[r²SCAN] Ni-doped Σ7 (111) twist grain boundary in fcc Cu, number of solute atoms per unit GB area = 0.86 nm⁻² (remark: this method missed its lab check; the solute's site lies off the boundary plane): segregation energy from its most stable site in bulk Cu (negative if bound) (most stable site) = 0.02 eV